BiCo3La3 (0001) in P63/m, no. 176, slab thickness = 4.2 Å
functional: r2SCAN meta-GGA
surface energy per unit area: 0.92 J m⁻²

Zr4InTe8 in R-3m
functional: r2SCAN meta-GGA
a-axis lattice constant: 8.053 Å
cell parameter along the c axis: 23.90 Å

Ir3Mn in I4/mmm, no. 139, Ir(Mn)⁰ center, 32-atom simulation cell
functional: r²SCAN+rVV10
D(E) averaged from about 0.4 eV below to about 0.4 eV above EF: 0.821 states/eV per atom
spin polarisation of the electronic states near the Fermi level: 2.44 %
net spin magnetic moment per cell: 2.989 μ_B
maximum local spin moment: 3.579 μ_B

NbSnS2Se2 in C2/m
functional: DFT-LDA
D(E) averaged from about 0.2 eV below to about 0.2 eV above EF: 0.415 states/eV per atom